DFT results

compound & space group & system & functional & result \\
\hline
Lu0.5Dy1.5O3 & Ia-3 & random alloy & r2SCAN meta-GGA & average lutetium–oxygen nearest-neighbour (NN) separation 2.24 Å; average dysprosium–oxygen nearest-neighbour (NN) separation 2.28 Å \\
Mo0.5Rh0.5O2 & P4_2/mnm & random solid solution & r2SCAN+U & average molybdenum–oxygen nearest-neighbour (NN) separation 1.99 Å; average rhodium–oxygen nearest-neighbour (NN) separation 2.00 Å \\
LuV0.25Fe0.75O3 & Pnma & random alloy & r2SCAN+U & average vanadium–oxygen nearest-neighbour (NN) separation 2.01 Å; average iron–oxygen nearest-neighbour (NN) separation 2.02 Å \\
Mn0.25Ga0.75Pd2 & Pnma & random solid solution & r2SCAN meta-GGA & average manganese–palladium nearest-neighbour (NN) separation 2.70 Å; average gallium–palladium nearest-neighbour (NN) separation 2.67 Å \\
ZnSn0.25Si0.75As2 & I-42d & random solid solution & r2SCAN+rVV10 & average tin–arsenic nearest-neighbour (NN) separation 2.58 Å; average silicon–arsenic nearest-neighbour (NN) separation 2.37 Å \\
Hf(S0.872O0.128)2 & P-3m1 & random solid solution & r2SCAN+rVV10 & average hafnium–sulfur nearest-neighbour (NN) separation 2.54 Å; average hafnium–oxygen nearest-neighbour (NN) separation 2.10 Å \\
AgIn0.65Al0.35Te2 & I-42d & random solid solution & r2SCAN+rVV10 & average indium–tellurium nearest-neighbour (NN) separation 2.80 Å; average aluminum–tellurium nearest-neighbour (NN) separation 2.64 Å \\
BiSb3GeTe7 & P-3m1 & random alloy & r2SCAN+rVV10 & average bismuth–tellurium nearest-neighbour (NN) separation 3.14 Å; average antimony–tellurium nearest-neighbour (NN) separation 3.09 Å \\
Zr0.476Ti0.524Te2 & P-3m1 & random solid solution & r2SCAN+rVV10 & average zirconium–tellurium nearest-neighbour (NN) separation 2.89 Å; average titanium–tellurium nearest-neighbour (NN) separation 2.79 Å \\
In0.733Ru0.267Sb & F-43m & random solid solution & r2SCAN+rVV10 & average indium–antimony nearest-neighbour (NN) separation 2.83 Å; average ruthenium–antimony nearest-neighbour (NN) separation 2.54 Å \\
YSi0.75Co0.25 & Cmcm & random solid solution & r2SCAN meta-GGA & average Si–Si nearest-neighbor distance 2.46 Å; average silicon–cobalt nearest-neighbour (NN) separation 2.43 Å; average Co–Co nearest-neighbor distance 2.25 Å \\
La0.125Bi0.875VO4 & I4_1/amd & random solid solution & r2SCAN meta-GGA & average lanthanum–oxygen nearest-neighbour (NN) separation 2.50 Å; average bismuth–oxygen nearest-neighbour (NN) separation 2.45 Å \\